Within LAK on r2SCAN geometries, an O atom (bonded to 1 In, 1 Ga and 1 Zn; 2.20 Å from the defect) at interstitial H (charge -1; as a hydroxyl; nearest metals Ga at 2.5 Å, Ga at 2.5 Å, Ga at 2.8 Å, Ga at 2.9 Å and In at 3.0 Å) in a-InGaZnO₄ (remark: such values missed their lab check; a learned potential made the glass; metals trap two of the electrons, and in HSE06 such forms are almost never as stable as charge +1; includes a lasting rearrangement of the glass) is found to have a ¹⁷O quadrupolar coupling constant C_Q of 2.86 MHz.

A Zn atom (neighbours O at 1.93, 1.96, 2.03 and 2.17 Å; nearest metal Zn at 3.02 Å; 4.6 Å from the defect) at an O vacancy (charge +1; the missing O was bonded to 4 Zn; nearest metals Zn at 1.8 Å, Zn at 2.0 Å, Zn at 2.1 Å, Ga at 2.9 Å and Zn at 3.0 Å) in amorphous gallium zinc oxide with an atomic Ga:Zn ratio of 1:2 was studied in LAK on r2SCAN geometries (remark: not checked against measurements; a learned potential made the glass; the isotropic part lacks core polarization; this form is never the stable one in HSE06), where its isotropic value of the ⁶⁷Zn hyperfine A tensor equals 13.1 MHz, its principal ⁶⁷Zn HFCC (smallest in magnitude) equals 12.3 MHz, its ⁶⁷Zn HFC tensor principal value of intermediate magnitude equals 12.8 MHz and its principal ⁶⁷Zn hyperfine coupling constant of largest magnitude equals 14.1 MHz.

Within RPBE//rev-vdW-DF2, Al(C₂H₅)(ad) + H(ad) → Al(ad) + C₂H₆(ad) on Al/Ir-terminated IrAl(110) is found to have an Ea relative to separately adsorbed reactants of 1.97 eV.

dissociative electron attachment to gas-phase CoF₂ yielding CoF⁻ + F was studied in ωB97M-V//ωB97X-D3(BJ) (remark: not checked against measurements), where its thermodynamic threshold energy at 0 K equals 3.84 eV.

the reaction SiH3Cl* → SiH2Cl* + H* on Mo(111) was studied in rev-vdW-DF2 (remark: it probably has a faster way to split), where its length of the breaking Si-H bond in the transition state equals 2.16 Å, its ν‡ (magnitude of the imaginary frequency, fixed slab) equals 310 1/cm, its q_Bader(ads) at the TS equals -0.83 e and its zero-point energy contribution to the forward activation barrier equals -0.03 eV.

The As–B complex (AsSi–BSi) in low quartz (silicon dioxide) (q = +1, S = 1/2, approximately C1 symmetry) was studied in DD-PBE0 on HSE06 geometries (remark: HSE06, which gave the structure, may spread the hole too far), where its total net spin on arsenic atoms equals 0.00 electrons, its total net spin on boron atoms equals -0.02 electrons, its total net spin on oxygen atoms equals 1.03 electrons and its total net spin on silicon atoms equals -0.01 electrons.

NiAl-on-NiAl(110) ALD (thermal, Al/Ni-terminated starting surface, Ni(CO)₄ → Al(N(CH₃)₂)3 → H₂) (doses: 10 Pa for 2 s then 100 Pa for 10 s then 100 Pa for 10 s, with 5 s purges) was studied in a mean-field microkinetic model on RPBE//rev-vdW-DF2 (worse than guessing on published processes) (remark: this model missed its lab check; growth from the precursor alone may be false; the model has no sink for the precursor's carbon, so any that stays limits growth; no growth of NiAl; that may be false, as this functional puts deposition too far uphill), where its net number of Al atoms deposited per unit area per cycle at 100 °C equals 0.00 atoms/nm², its net number of Ni atoms deposited per unit area per cycle at 100 °C equals 0.00 atoms/nm², its net number of Al atoms deposited per unit area per cycle at 200 °C equals 0.00 atoms/nm², its net number of Ni atoms deposited per unit area per cycle at 200 °C equals 0.00 atoms/nm², its net number of Al atoms deposited per unit area per cycle at 400 °C equals 0.00 atoms/nm² and its net number of Ni atoms deposited per unit area per cycle at 400 °C equals 0.00 atoms/nm².

Within r2SCAN, Cu impurity in cubic hafnium monocarbide (HfC) (Fm3̄m) (chemical potentials bounded by the elemental phases or spontaneous vacancy formation, competing compounds not considered) (remark: not checked against measurements) is found to have a Hf-rich equilibrium activation enthalpy of interstitial diffusion, with its most stable site as the zero of energy of 4.76 eV and a C-rich equilibrium activation enthalpy of interstitial diffusion, with its most stable site as the zero of energy of 3.31 eV.

Within r2SCAN, P-doped 4H-SiC (P6₃mc, 1.56% of C sites substituted, 7.6×10²⁰ cm⁻³) (neutral dopant in a periodic supercell, hexagonal site with 4 Si neighbors, undoped r2SCAN lattice parameters, 3m site symmetry, without SOC) (remark: the same calculation in HSE06 missed its lab check; another form is close in energy, and other methods may prefer it) is found to have a computed shift in band-gap energy when the undoped host is given as many electrons, balanced by a uniform positive background charge of -0.006 eV, a m*_opt (undoped host + jellium, same electron concentration) of 0.420 mₑ and a bare plasma frequency ωp of the dopant-free host with equally many electrons in jellium of 1.58 eV.

Within PBEsol, Ca-doped SrHfO₃ perovskite (2 Ca replacing Sr per 8 f.u.) (single SQS cell clamped at its stress-free shape and volume, P21/m space group, pseudocubic setting with a ≤ b ≤ c, one domain, T = 0 K) (remark: not checked against measurements) is found to have an εr along a between E = −1 and +1 MV/cm of 33.6, an induced polarization along the a axis at E = 1 MV/cm of 2.89 μC cm⁻² and a Wst (1 MV/cm, E ∥ a) of 1.44 J/cm³.

An inhibitor layer of benzotriazole (bound by benzotriazole + OH* → C6H4N3* + H2O) on amorphous HfO2 with 6.7 OH per nm² (1.19 nm² cell) was studied in ωB97M-V//r2SCAN+rVV10 (remark: r2SCAN+rVV10 missed its lab check on layers' densities and losses; one patch of a glass that a learned potential made), where its ΔE per molecule added, θ = 0 → 0.8 nm⁻² equals -0.46 eV, its ΔE per molecule added, θ = 0.8 → 1.7 nm⁻² equals -0.36 eV, its ΔE per molecule added, θ = 1.7 → 2.5 nm⁻² equals -0.84 eV, its ΔE per molecule added, θ = 2.5 → 3.3 nm⁻² equals -0.41 eV, its ΔE per molecule added, θ = 3.3 → 4.2 nm⁻² equals -0.27 eV and its ΔE per molecule added, θ = 4.2 → 5 nm⁻² equals 0.70 eV.

Within transition-state theory on ωB97M-V//PBE0-D3(BJ), the gas-phase reaction BCl2(NEtMe) → BHCl2 + MeN=CHMe (remark: not checked against measurements) is found to have a log10 of the high-pressure-limit rate constant in s⁻¹ at 200 °C of -14.0, a log10 of the high-pressure-limit rate constant in s⁻¹ at 300 °C of -9.2 and a log10 of the high-pressure-limit rate constant in s⁻¹ at 400 °C of -5.8.

Within r2SCAN+rVV10, the reaction [C5H6O2]H* + Ti(NMe2)4 → [C5H6O2]Ti(NMe2)3* + HNMe2 (Ti(NMe2)4 = tetrakis(dimethylamido)titanium) at a full inhibitor layer of acetylacetone (enol) (bound by Hacac → C5H7O2* + ½ H2; 2.5 per nm²), less one molecule per cell, on bare Ru(0001) slab (1.57 nm² supercell) is found to have a length of the reacting H–N bond in the transition-state structure of 1.04 Å, a length of the reacting Ti–O bond in the transition-state structure of 2.94 Å, a length of the reacting O–H bond in the transition-state structure of 2.13 Å and a length of the reacting Ti–N bond in the transition-state structure of 2.15 Å.

An S atom (bonded to H and C, and to In of the surface) of intact adsorbed EtSH on bare (110) face of InP (0.68 nm⁻² coverage) was studied in PBEsol ΔSCF on r2SCAN+rVV10 geometries (remark: not checked against measurements), where its shift in sulfur 2p3/2 binding energy from that of sulfur bonded to hydrogen and carbon in ethanethiol vapour equals -0.62 eV.

An O atom (bonded to 2 Si at 1.62 to 1.66 Å with an angle of 121°; 3.3 Å from the defect's centre; 1.8 Å into the Si from the interface) at a Si dangling bond (backed by three Si, a model of the Pb1 centre) (charge +1; 1.4 Å into the Si from the interface) in a stack of Si4O5N2 on Si(001) was studied in PBEsol ΔSCF on HSE06 geometries (remark: atoms' shifts narrowly missed their lab check; one small model of the interface), where its O 1s core-level shift relative to the same atom in the defect-free structure equals 0.37 eV, its initial-state contribution to the O 1s core-level shift relative to the same atom without the defect equals 0.47 eV and its final-state (screening) contribution to the O 1s binding energy shift relative to the same atom in the defect-free structure equals -0.10 eV.

Within PW6B95-D3(BJ)//ωB97X-D3(BJ), the reactant complex of the gas-phase reaction Ru(EtCp)(dmpd) + C6H5OH → Ru(OC6H5)(EtCp) + Hdmpd (singlet; second reactant: a molecular model of a phenolic hydroxyl; surface modeled: an oxidised carbon mask, or a resist; Hdmpd: 2,4-dimethyl-1,3-pentadiene, dmpd: 2,4-dimethylpentadienyl) (remark: not checked against measurements) is found to have an enthalpy relative to the separated reactants at 298 K of -40.0 kJ/mol.